formula, space group, case, theory, result, expt.
MgFeO2, R-3m, uniaxial strain ∥ [1-100]: +3%, r2SCAN, net magnetic moment 1.00 μB per atom, -
cubic SrSnO3, Pm-3m, -, PBEsol, static dielectric constant 77.1, SrSnO3 (Pnma): static permittivity 12 (ceramic)
MgHg2S2Se, P3m1, -, PBE, density 5.851 g/cm³; mean distance to the nearest neighbour 2.550 Å; lattice constant a 4.252 Å; lattice constant c 10.30 Å; mean distance from the Hg site to its 4 nearest neighbours 2.614 Å, -
ordered W0.5Mo0.5S0.5Se1.5, P3m1, uniaxial strain ∥ [11-20]: +2%, GFN1-xTB (tight binding), "hole mass (harmonic mean over directions) 0.674 m_e; energy relative to the unstrained cell 3.385 meV/atom; uniaxial stress, positive in tension 2.825 GPa", -
AlInN2, R3m, +1% biaxial strain in the (0001) plane, HSE06@PBE, calculated smallest direct gap 1.905 eV, "Al0.5In0.5N (alloy, wurtzite, P63mc): optical gap 2.56 eV (film, sputtered on sapphire, degenerate n-type 10^20-10^21 cm-3, Burstein-Moss shifted)"
Ru9Pt, P-6m2, -, GFN1-xTB (tight binding), volume 14.6 Å³ per atom, -
Li2PbGeS4, C2/m, -, PBE, volume 20.9 Å³ per atom, -
CrAl3O6, R3, -, PET-OMat-S (machine-learned potential), volume 9.1 Å³ per atom, -
AuGaAl, F-43m, -, PBE, density of states within about 0.2 eV of the Fermi level 0.293 states/eV per atom; mean Fermi velocity 11.41 10⁵ m/s, -
RhCu5Al6, Pmmm, -, PBEsol, formation energy -0.36 eV per atom, -
Ti5S8, C2/m, "(001) biaxial strain, ε = -1.2%", PBEsol, "density of states within about 0.4 eV of the Fermi level 0.506 states/eV per atom; energy relative to the unstrained cell 3.274 meV/atom; mean in-plane stress, positive in tension -2.055 GPa", -
perovskite YGaO3, Pnma, -, LDA, mean electron effective mass 0.47 electron masses, -
SrMnOsO4, I4mm, -, PBEsol, formation energy -1.42 eV per atom, -
ordered In0.5Ga0.5P0.5As0.5, I212121, uniaxial strain ∥ [010]: -1%, SevenNet-0 (machine-learned potential), "energy relative to the unstrained cell 0.432 meV/atom; uniaxial stress, positive in tension -0.551 GPa", -
Sn2Si4C5Ge, P3m1, -, PBE, density of states within about 0.4 eV of the Fermi level 0.117 states/eV per atom, -
W2MoS6, -, 2D form, PBE, calculated band gap 1.86 eV, -